Simulation summary

LAK on r2SCAN geometries run on amorphous In-Ga-Zn-O (In:Ga:Zn = 1:3:6), H atom (of a hydroxyl; nearest O at 0.983 and 1.85 Å; its O has Zn at 1.98 Å (which has 4 O), Zn at 2.15 Å (5 O), In at 2.33 Å (6 O)) at interstitial H (charge +1; as a hydroxyl; nearest metals Zn at 2.4 Å, Zn at 2.4 Å, Zn at 2.5 Å, In at 2.8 Å and Ga at 2.8 Å) (remark: such values missed their lab check, which had only other elements; a learned potential made the glass; includes a lasting rearrangement of the glass) finished: quadrupole coupling C_Q of ²H = 0.237 MHz, field-gradient asymmetry η = 0.05
LAK on r2SCAN geometries run on amorphous In-Ga-Zn-O (In:Ga:Zn = 4:1:1), H atom (of a hydroxyl; nearest O at 0.973 and 2.21 Å; its O has Zn at 2.10 Å (which has 4 O), In at 2.25 Å (5 O), In at 2.28 Å (6 O)) at interstitial H (charge -1; as a hydroxyl; nearest metals Zn at 2.3 Å, In at 2.6 Å, In at 2.6 Å, Zn at 2.9 Å and In at 3.0 Å) (remark: such values missed their lab check, which had only other elements; a learned potential made the glass; it may ionize in a larger cell; metals trap two of the electrons, and in HSE06 such forms are almost never as stable as charge +1) finished: quadrupole coupling C_Q of ²H = 0.285 MHz, field-gradient asymmetry η = 0.03